Compound & Symmetry & Method & Remark & Energy relative to zinc blende [meV atom⁻¹] \\
\hline
rock-salt ZnSe & - & PBE+D3(BJ) & doubtful: it includes the strain energy of another functional's geometry & 236.0 \\
hexagonal BN & P$\bar{6}$m2, hexagonal & PBE+rVV10L & - & -15.73 \\